DFT results

Crystal & Space group & Theory & Incompressibility [GPa] \\
\hline
Zr5As2Te4 & C2/m & r2SCAN meta-GGA & 75 \\
N6Zr5 & P63/mcm & r2SCAN meta-GGA & 212 \\